Calculations on a Pd dopant on a Si site in 4H-silicon carbide (4H polytype, Si(h) site, q = +2, no phonon-carrier scattering, defect concentration 1×10²⁰ cm⁻³) with PBEsol (partly with r²SCAN force constants) + T-matrix and Boltzmann transport (remark: the same calculation in r2SCAN missed its lab check on dopants that give free carriers; the defect's scattering is probably a little low; from a small supercell, whose images affect the defect strongly) yield a 300 K lattice thermal conductivity k⊥c of 158 W m-1 K-1 and a c-axis lattice thermal conductivity κL at 300 K of 141 W m-1 K-1.

Calculations on an Y dopant on an In site in bixbyite indium oxide (Ia-3) (+2 charge state on the C2 indium site, excluding phonon scattering by free carriers) with HSE06 (partly with r²SCAN force constants) + T-matrix and Boltzmann transport (remark: the same calculation in r2SCAN missed its lab check on dopants that give free carriers; the defect's scattering is probably a little low) yield a κ_lat(300 K) at a defect concentration of 1×10¹⁷ cm⁻³ of 12.8 W m-1 K-1, a lattice thermal conductivity κL (300 K, 1e18 defects/cm³) of 12.7 W m-1 K-1, a lattice thermal conductivity at 300 K for a defect concentration of 1 × 10¹⁹ cm⁻³ of 12.5 W m-1 K-1, a phonon thermal conductivity at 300 K and a defect density of 1 × 10²⁰ cm⁻³ of 11.1 W m-1 K-1 and a κph (T = 300 K, n_def = 1 × 10²¹ cm⁻³) of 6.88 W m-1 K-1.

Calculations on a Co dopant on a Ga site in wurtzite gallium nitride (P63mc) (direction-averaged, q = +2, n_def = 1e20 cm⁻³, carrier-phonon scattering not included) with HSE06 (partly with r²SCAN force constants) + T-matrix and Boltzmann transport (remark: the same calculation in r2SCAN missed its lab check on dopants that give free carriers; the defect's scattering is probably a little low; the change in the bonds probably reaches beyond the atoms calculated; from a small supercell, whose images affect the defect strongly) yield a phonon thermal conductivity kph at 300 K for a Casimir length of 20 nm of 17.1 W m-1 K-1, a phonon thermal conductivity kph at 300 K for a Casimir length of 100 nm of 39.7 W m-1 K-1 and a phonon thermal conductivity kph at 300 K for a Casimir length of 1000 nm of 85.0 W m-1 K-1.

Calculations on the Ti interstitial in cubic boron arsenide (F-43m) (defect conc. 1E20/cm3, q = +1, 3 unpaired e⁻, excl. free-carrier scattering) with PBEsol (partly with r²SCAN force constants) + T-matrix and Boltzmann transport (remark: the same calculation in r2SCAN missed its lab check on dopants that give free carriers; leaves out scattering by the defect's spin or reorientation) yield a lattice thermal conductivity κL at 300 K with the defect modeled as a massless force-constant perturbation of 139 W m-1 K-1.

Calculations on a S dopant on a Ge site in zincblende GeSi (F-43m) (ordered model, charge q = 0, n_def = 1×10²⁰ cm⁻³) with PBEsol (partly with r²SCAN force constants) + T-matrix and Boltzmann transport (remark: the same calculation in r2SCAN missed its lab check; rough, as its electronic state depends on the k-points; the real, disordered material conducts heat much less well; the force constants are rough) yield a phonon thermal conductivity kph at 300 K for a Casimir length of 20 nm of 6.66 W m-1 K-1, a phonon thermal conductivity kph at 300 K for a Casimir length of 100 nm of 11.7 W m-1 K-1 and a phonon thermal conductivity kph at 300 K for a Casimir length of 1000 nm of 16.3 W m-1 K-1.

Calculations on a Ca dopant on an In site in rhombohedral indium gallium zinc oxide (R3m) (ordered host, 1×10²⁰ defects per cm³ in charge state -1, excluding free-carrier scattering) with HSE06 (partly with r²SCAN force constants) + T-matrix and Boltzmann transport (remark: the same calculation in r2SCAN missed its lab check on dopants that give free carriers; the defect's scattering is probably a little low; the real, disordered material conducts heat much less well) yield a c-axis lattice thermal conductivity κL at 300 K of 16.9 W m-1 K-1.

Calculations on the Mn interstitial in alpha-alumina (defect conc. 1E20/cm3, q = +3, 2 unpaired e⁻, excl. free-carrier scattering) with r²SCAN + T-matrix and Boltzmann transport (remark: this method missed its lab check on dopants that give free carriers; the defect's scattering is probably a little low; leaves out scattering by the defect's spin or reorientation) yield a 300 K lattice thermal conductivity k⊥c of 28.2 W m-1 K-1 and a c-axis lattice thermal conductivity κL at 300 K of 29.2 W m-1 K-1.

With PBEsol (partly with r²SCAN force constants) + T-matrix and Boltzmann transport, we obtain for an Ir dopant on a Ga site in beta-gallium oxide (C2/m) (octahedral Ga site, neutral charge state, defect concentration 1 × 10²⁰ cm⁻³, directionally averaged) (remark: the same calculation in r2SCAN missed its lab check) a lattice thermal conductivity at 300 K with defect scattering from the mass difference only of 14.2 W m-1 K-1 and a lattice thermal conductivity κL at 300 K including only the force-constant perturbation of the defect of 16.2 W m-1 K-1.

With PBEsol (partly with r²SCAN force constants) + T-matrix and Boltzmann transport, we obtain for a Sb dopant on a Zn site in wurtzite zinc oxide (q = +2, S = 1/2, no electron-phonon scattering, defect density 1e20 cm⁻³, orientational average) (remark: the same calculation in r2SCAN missed its lab check on dopants that give free carriers; the defect's scattering is probably a little low; leaves out scattering by the defect's spin or reorientation) a phonon thermal conductivity kph at 300 K for a Casimir length of 20 nm of 7.60 W m-1 K-1, a phonon thermal conductivity kph at 300 K for a Casimir length of 100 nm of 11.9 W m-1 K-1 and a phonon thermal conductivity kph at 300 K for a Casimir length of 1000 nm of 16.3 W m-1 K-1.

Calculations on a Se dopant on a N site in beta-silicon nitride (1 × 10²⁰ cm⁻³ defects of charge -1 at the N(2c) site on the C3 axis, excluding scattering by free carriers) with r²SCAN + T-matrix and Boltzmann transport (remark: this method missed its lab check on dopants that give free carriers; the defect's scattering is probably a little low; may not be converged in the phonon mesh; this method makes the pure crystal's conductivity far too high) yield a 300 K lattice thermal conductivity k⊥c of 58.4 W m-1 K-1 and a c-axis lattice thermal conductivity κL at 300 K of 105 W m-1 K-1.

With PBEsol (partly with r²SCAN force constants) + T-matrix and Boltzmann transport, we obtain for a La dopant on an In site in wurtzite indium nitride (P63mc) (defect charge q = 0, orientation-averaged) (remark: the same calculation in r2SCAN missed its lab check; the host's gap nearly or wholly closes in this functional) a κ_lat(300 K) at a defect concentration of 1×10¹⁷ cm⁻³ of 112 W m-1 K-1, a lattice thermal conductivity κL (300 K, 1e18 defects/cm³) of 111 W m-1 K-1, a lattice thermal conductivity at 300 K for a defect concentration of 1 × 10¹⁹ cm⁻³ of 100 W m-1 K-1, a phonon thermal conductivity at 300 K and a defect density of 1 × 10²⁰ cm⁻³ of 64.7 W m-1 K-1 and a κph (T = 300 K, n_def = 1 × 10²¹ cm⁻³) of 23.0 W m-1 K-1.

With r²SCAN + T-matrix and Boltzmann transport, we obtain for the Al interstitial in cubic boron phosphide (charge state +2, 1 unpaired electron, free-carrier scattering neglected) (remark: this method missed its lab check on dopants that give free carriers; leaves out scattering by the defect's spin or reorientation; the force constants are rough; sensitive to a small gap between the defect's levels) a κ_lat(300 K) at a defect concentration of 1×10¹⁷ cm⁻³ of 472 W m-1 K-1, a lattice thermal conductivity κL (300 K, 1e18 defects/cm³) of 462 W m-1 K-1, a lattice thermal conductivity at 300 K for a defect concentration of 1 × 10¹⁹ cm⁻³ of 394 W m-1 K-1, a phonon thermal conductivity at 300 K and a defect density of 1 × 10²⁰ cm⁻³ of 220 W m-1 K-1 and a κph (T = 300 K, n_def = 1 × 10²¹ cm⁻³) of 89.8 W m-1 K-1.

With PBEsol (partly with r²SCAN force constants) + T-matrix and Boltzmann transport, we obtain for the Ru interstitial in w-aluminum nitride (defects of charge +2, no scattering by free electrons or holes, mean over crystal directions) (remark: the same calculation in r2SCAN missed its lab check on dopants that give free carriers; the defect's scattering is probably a little low) a κ_lat(300 K) at a defect concentration of 1×10¹⁷ cm⁻³ of 312 W m-1 K-1, a lattice thermal conductivity κL (300 K, 1e18 defects/cm³) of 303 W m-1 K-1, a lattice thermal conductivity at 300 K for a defect concentration of 1 × 10¹⁹ cm⁻³ of 243 W m-1 K-1, a phonon thermal conductivity at 300 K and a defect density of 1 × 10²⁰ cm⁻³ of 106 W m-1 K-1 and a κph (T = 300 K, n_def = 1 × 10²¹ cm⁻³) of 30.2 W m-1 K-1.